{"formula": "rubidium tetrachloroaurate", "sg": "I4/mcm", "xc": "DFT-HSE06", "calculated smallest direct gap [eV]": 2.92}